r2SCAN+rVV10 gives Fe(100) (Im-3m)/SrZrO3(010) (Pnma) a shortest interfacial contact distance of 1.94 Å and an interface dipole of 0.580 eV.

r2SCAN+rVV10 predicts that CdBr2(0001) (P63mc) [4H polytype]/InSiTe3(0001) (P-31m) has an ideal work of separation (W_sep) of 0.227 J m⁻², a shortest interfacial contact distance of 4.04 Å and an interface dipole of -0.0294 eV.

HSE06 + SOC predicts that the junction between In0.4375Ga0.5625As and In0.9375Ga0.0625As0.0625P0.9375 on a (001) In0.375Ga0.625As substrate has a conduction band offset of In0.9375Ga0.0625As0.0625P0.9375 with respect to In0.4375Ga0.5625As of 0.232 eV, a valence band offset of In0.4375Ga0.5625As with respect to In0.9375Ga0.0625As0.0625P0.9375 of 0.383 eV, a calculated band gap Eg of In0.4375Ga0.5625As of 0.723 eV and a calculated band gap Eg of In0.9375Ga0.0625As0.0625P0.9375 of 1.34 eV.

HSE06 + SOC gives the junction between Al0.8125Ga0.1875As and MgS on a (110) GaAs substrate (remark: this method failed a lab check: barrier for electrons) a conduction band offset of MgS with respect to Al0.8125Ga0.1875As of 0.126 eV.

r2SCAN+rVV10 predicts that PbClF(001) (P4/nmm)/CaS(100) (Fm-3m) has an ideal work of separation (W_sep) of 0.693 J m⁻², a shortest interfacial contact distance of 2.75 Å and an interface dipole of 1.01 eV.

r2SCAN+rVV10 predicts that CuAlO2(01-12) (R-3m)/Cs2O(10-14) (R-3m) has an ideal work of separation (W_sep) of 0.883 J m⁻², a shortest interfacial contact distance of 1.76 Å and an interface dipole of 2.89 eV.

r2SCAN+rVV10 gives the Cu3Au(111)/ML MoTe2 junction an ideal work of separation (unrelaxed) of 0.906 J m⁻², an out-of-plane spacing between the 2D layer and the electrode of 2.65 Å, a work function Φ of the contact of 4.94 eV and a vacuum level with the sheet relative to that without it of -0.724 eV.

r2SCAN+rVV10 with HSE06 band edges gives P-3m1 Ta2C(10-10) on Fm-3m CaO(100) (remark: this method failed a lab check: a barrier's change between two metals on one substrate) an electron barrier height of 0.646 eV and a hole barrier height of 4.67 eV.

r2SCAN gives AuCu3-type YIn3 an incompressibility of 61 GPa.

r2SCAN+rVV10 predicts that Au(110) (Fm-3m)/GaF3(10-14) (R-3c) (remark: this method failed a lab check: work of separation) has an ideal work of separation (W_sep) of 0.620 J m⁻².

r2SCAN+rVV10 gives La2O3(0001) (P-3m1)/LuPO4(100) (I41/amd) an ideal work of separation (W_sep) of 1.54 J m⁻², a shortest interfacial contact distance of 2.10 Å and an interface dipole of -1.11 eV.

HSE06 + SOC predicts that AlAs0.625P0.375/Zn0.4375Cd0.5625S on Ge(110) (remark: this method failed a lab check: barrier for electrons) has a conduction band offset of Zn0.4375Cd0.5625S with respect to AlAs0.625P0.375 of -0.495 eV.

HSE06 predicts that BiMgZnInO6 (space group Pna21) has a HSE06 Fermi surface complexity factor for electrons of 1, a minimum eigenvalue of the electron effective mass tensor at the HSE06 level of 0.27 m₀, a HSE06 conduction-band effective mass in the heavy-mass direction of 0.29 m₀, a minimum same-k energy spacing from the lowest conduction band to the next near the conduction band minimum in HSE06 of 1.63 eV, an assured electron complexity factor (HSE06) of 1 and an assured electron DOS mass mde calculated with the HSE06 hybrid functional of 0.27 m₀.

r2SCAN+rVV10 gives Cr2AlC(0001) (P63/mmc)/Ta2O5(100) (C2/c) (remark: this method failed a lab check: work of separation) an ideal work of separation (W_sep) of 2.50 J m⁻².

r2SCAN+rVV10 gives V8N(110) (P42/mnm)/CoSb3(110) (Im-3) a shortest interfacial contact distance of 2.27 Å.

r2SCAN predicts that TiTa2V2C3 (space group R-3m) has an incompressibility of 251 GPa.

r2SCAN gives PbPt on top of a-ZrO2 (remark: a learned potential made the glass) a vacuum work function of the electrode cleaved from the insulator of 3.83 eV and a work of separation W_sep without relaxation of 0.325 J m⁻².

HSE06 + SOC predicts that the junction between In0.5Al0.1875Ga0.3125As and AlAs0.125Sb0.875 on a (001) InP substrate has a conduction band offset of AlAs0.125Sb0.875 with respect to In0.5Al0.1875Ga0.3125As of 0.716 eV, a valence band offset of In0.5Al0.1875Ga0.3125As with respect to AlAs0.125Sb0.875 of -0.471 eV, a calculated band gap Eg of In0.5Al0.1875Ga0.3125As of 0.931 eV and a calculated band gap Eg of AlAs0.125Sb0.875 of 1.18 eV.

r2SCAN+rVV10 gives CdSe(110) (F-43m)/LaAlO3(11-20) (R-3c) an ideal work of separation (W_sep) of 0.744 J m⁻², a shortest interfacial contact distance of 2.22 Å and an interface dipole of 0.461 eV.

r2SCAN+rVV10 with HSE06 band edges gives InTe(111) (Fm-3m) on an InF3(01-12) (R-3c) substrate (remark: this method failed a lab check: a barrier's change between two metals on one substrate) an electron barrier height of 0.716 eV and a hole barrier height of 5.72 eV.

r2SCAN+rVV10 gives Co2Si(100) (Pnma)/CuI(110) (F-43m) (remark: this method failed a lab check: work of separation) an ideal work of separation (W_sep) of 1.61 J m⁻².

r2SCAN gives Ru2Si on CdSe(000-1) an interfacial energy of 1.19 J m⁻².

r2SCAN predicts that the NbSi2/InAlAs2(110) interface has an interfacial energy of 1.63 J m⁻².

r2SCAN+rVV10 gives P-3m1 La2O2S(01-11) on I4mm BaSrTi2O6(110) [perovskite (100)] an ideal work of separation (W_sep) of 1.32 J m⁻², a shortest interfacial contact distance of 1.87 Å and an interface dipole of -0.432 eV.

r2SCAN+rVV10 with HSE06 band edges gives MgTe(10-10) (P63mc) deposited on Sr2PdO3(101) (Immm) a valence band offset of MgTe with respect to Sr2PdO3 of 0.720 eV and a conduction band offset of MgTe with respect to Sr2PdO3 of 1.80 eV.

r2SCAN+rVV10 with HSE06 band edges predicts that CaO(100) (Fm-3m) deposited on CsPbF3(100) (Pm-3m) has a valence band offset of CaO with respect to CsPbF3 of -1.05 eV and a conduction band offset of CaO with respect to CsPbF3 of 1.50 eV.

r2SCAN+rVV10 gives SrTiO3(100) (Pm-3m)/CuI(100) (F-43m) an ideal work of separation (W_sep) of 0.654 J m⁻², a shortest interfacial contact distance of 1.89 Å and an interface dipole of -2.79 eV.

r2SCAN predicts that RaLaFe2O5 (space group P4/mmm) has a cell volume per atom of 13.7 A^3/atom.

r2SCAN predicts that Al2VO4 (space group P4122) has a net magnetization of 0.00 μ_B/atom.

r2SCAN+rVV10 with HSE06 band edges predicts that Cu3Al(100) (Pmmn) on an AlN(10-10) (P63mc) substrate (remark: this method failed a lab check: a barrier's change between two metals on one substrate) has an electron barrier height of 2.95 eV and a hole barrier height of 2.70 eV.

r2SCAN predicts that the Gd/BP(110) interface has an interfacial energy of -2.07 J m⁻².

r2SCAN+rVV10 with HSE06 band edges predicts that SrTe(100) (Fm-3m) deposited on CsPbF3(100) (Pm-3m) has a valence band offset of SrTe with respect to CsPbF3 of 1.80 eV and a conduction band offset of SrTe with respect to CsPbF3 of 1.23 eV.